First-principles data

Compound; System; Method; Remark; Restoring force on HfF at 184.87 fs [eV/Å]; Restoring force on HfF at 247.78 fs [eV/Å]
fluorinated monoclinic HfO2(001), with 7.6 bridging F per nm²; recoil ejection of HfF from the surface, kick along the outward normal to the group HfF as a whole with ligands that it shared with its neighbours, which has 4 Hf-O, 1 Hf-F and 1 F-Hf bonds to the surface and whose Hf lies 1.13 Å below the highest atom, 1.06 nm² cell at 0 K, one trajectory after a recoil of 14.26 eV; r²SCAN molecular dynamics; may be off, as the trajectory didn't conserve energy well; 2.12; -0.35